At the DFT (PBEsol) level, MoSi$_{4}$C$_{5}$ (space group P3m1, trigonal) shows a volume of 10.9 Å³ per atom.
At the DFT (PBEsol) level, TiV$_{2}$NbO$_{8}$ (space group Pm, monoclinic) (-1.5% uniaxial strain parallel to [001]) shows a lattice constant a of 5.904 Å, a lattice constant b of 3.854 Å, a lattice constant c of 8.628 Å, a density of 3.135 g/cm³, a mean distance to the nearest neighbour of 1.841 Å and a shortest distance from Nb to its first shell of neighbours of 1.840 Å.
At the r²SCAN+rVV10 level, MnFePtCo (space group Pmmm, orthorhombic) shows a largest spin moment on one atom of 3.448 μB.
In the lab, unstrained CaS (cubic, Fm-3m) shows a band gap of 4.52 eV (single crystal, indirect, optical absorption). At the PBE0 level, rock-salt CaS (space group Fm-3m) (+1.5% biaxial strain in the (001) plane, other dimensions held) shows a theoretical band gap of 4.22 eV.
According to TASK, SrGa$_{2}$As$_{2}$ (space group P2$_{1}$/c, monoclinic) has a theoretical band gap of 1.98 eV.
At the PET-MAD-S 1.6 (machine-learned potential) level, YGaN$_{2}$ (space group P4/mmm, tetragonal) shows a bulk modulus of 179 GPa.
At the DFT (PBEsol) level, Ru$_{2}$Co$_{5}$Ni (space group P4/mmm, tetragonal) shows a density of states within about 0.2 eV of the Fermi level of 1.330 states/eV per atom, a spin polarisation near the Fermi level of -28.78 % and a largest spin moment on one atom of 1.605 μB.
At the PBE+D3(BJ) level, HfZrSn$_{2}$S$_{8}$ (space group Pm, monoclinic) ((001) in-plane biaxial strain of +1%) shows a lattice constant a of 8.638 Å, a lattice constant b of 3.677 Å, a lattice constant c of 8.583 Å, a density of 4.668 g/cm³, a mean distance to the nearest neighbour of 2.548 Å and a shortest distance from S to its first shell of neighbours of 2.504 Å.
According to DFT (PBEsol), MgCd$_{2}$ZnS$_{4}$ (space group P3m1, trigonal) (-0.8% uniaxial strain parallel to [11$\bar{2}$0]) has a mean transverse strain of 0.275 %.
Experiment gives Ga0.75Al0.25N (alloy, amorphous) an optical gap of 4.1 eV (film, from transmission cutoff near 300 nm, UV-visible transmission). At the PBE0@PBE level, ordered Ga$_{0.75}$Al$_{0.25}$N (space group P3m1, trigonal) shows a theoretical band gap of 4.14 eV.
According to PBEsol+D3(BJ), strontium tin oxide (space group Cmcm, orthorhombic) has an energy of formation of -2.39 eV per atom.
At the DFT-LDA level, Mg$_{2}$Cd$_{4}$S$_{3}$Te$_{3}$ (space group P3m1, trigonal) shows a hole mass (harmonic mean over directions) of 0.258 m_e.
At the DFT (PBEsol) level, Ti2TaNbSi2Ge2 (space group Pmm2) (+2% biaxial strain in the (010) plane, other dimensions held) (remark: doubtful: it includes the strain energy of another functional's geometry) shows an energy relative to the unstrained cell of 25.84 meV/atom.
At the DFT (PBE) level, NbBi (space group I4$_{1}$md, tetragonal) (+1.6% biaxial strain in (001), no Poisson relaxation) shows a lowest optical phonon at the zone centre (negative if imaginary) of 78.59 cm⁻¹.
At the MS2 level, a free-standing 2D crystal of ordered In$_{0.75}$Ga$_{0.25}$Se (remark: doubtful) shows an electron affinity of 4.20 eV.
According to DFT (PBEsol), ordered Hf$_{0.5}$Ti$_{0.5}$O$_{2}$ (space group P2$_{1}$, monoclinic) (+1% uniaxial strain parallel to [001]) has a volume of 10.5 Å³ per atom.